Computed values

At the DFT (r2SCAN) level, orthorhombic Sc2ZrCo intermetallic [Pnma] shows a bulk modulus of 84 GPa.
According to DFT (r2SCAN), hexagonal zinc gallium oxide (Zn4Ga2O7) [P63/mmc] has a shear modulus of 49 GPa and a Young's modulus of 135 GPa.